With HSE06 ΔSCF on r2SCAN+rVV10 geometries, we obtain for an In atom (bonded to 3 C, and to O of the surface) of intact adsorbed InMe3 on amorphous HfO2 with 6.7 OH per nm² (coverage 0.84 per nm²) (remark: not checked against measurements; one small patch, and a learned potential made the glass) an In 3d5/2 chemical shift with respect to In bonded to 3 C in trimethylindium (TMI) vapor of -2.52 eV.